Calculated properties

At the r²SCAN+rVV10 level, the reaction PhSH → SPh* + H* (by S-H scission, with the H going to the surface's N; PhSH = benzenethiol) on TiN(100) (clean surface) (simulation cell cross-section 1.16 nm²) shows a H–N bond length of the newly formed bond in the product of 1.04 Å.